Crystal	Space group	Method	Result	experimental value
rock-salt ZrC	Fm-3m	GGA-PBEsol	ρ_calc 6.74 g/cm3; DOS at EF 0.15 per eV per atom	density 6.56 g/cm³ (cubic, theoretical)
BBeLa	P-6m2, No. 187	r²SCAN	ρ_calc 5.32 g/cm3; energy relative to the most stable decomposition products 322 meV atom⁻¹; atomization energy per atom 4.63 eV/atom; DOS at EF 0.75 per eV per atom	-
Cs2SiTe3	C2/m, No. 12	r²SCAN+rVV10	ρ_calc 4.30 g/cm3; energy relative to the most stable decomposition products -5 meV atom⁻¹; atomization energy per atom 3.16 eV/atom	-
Tl3VO4	P63	r²SCAN	ρ_calc 7.03 g/cm3; energy relative to the most stable decomposition products -42 meV atom⁻¹; atomization energy per atom 4.47 eV/atom	-
CaLi2O4Si	Cm, No. 8	GGA-PBEsol	ρ_calc 2.88 g/cm3	-
Ba4GeTe2	I-42d, No. 122	r²SCAN	ρ_calc 5.19 g/cm3; energy relative to the most stable decomposition products 21 meV atom⁻¹; atomization energy per atom 3.83 eV/atom	-
Hf3Mo3Sb2Si	P-62m, No. 189	r²SCAN	ρ_calc 11.03 g/cm3; atomization energy per atom 5.60 eV/atom; DOS at EF 0.497 per eV per atom	-
Rb3MoO4F	R3m	r²SCAN	ρ_calc 3.89 g/cm3; energy relative to the most stable decomposition products 2 meV atom⁻¹; atomization energy per atom 4.64 eV/atom	-
La2MnO6Pt	R-3, No. 148	r²SCAN	ρ_calc 8.16 g/cm3; atomization energy per atom 5.92 eV/atom	-
LuN6ScW2	C2/c, No. 15	r²SCAN+rVV10	ρ_calc 8.10 g/cm3; energy relative to the most stable decomposition products 23 meV atom⁻¹; atomization energy per atom 6.64 eV/atom	-
As2Cd2K	I4/mmm, No. 139	GGA-PBEsol	ρ_calc 5.60 g/cm3; DOS at EF 0.45 per eV per atom	-
BiInMg2O6	R3, No. 146	r²SCAN	ρ_calc 6.61 g/cm3; energy relative to the most stable decomposition products -4 meV atom⁻¹; atomization energy per atom 4.51 eV/atom	-